DFT results

We ran r²SCANh on ordered Zn0.5Hg0.5S0.5Se0.5 [#9] and found that its energy of mixing from Hg2SSe and Zn2SSe in the I-42d structure is 4.620 meV/atom.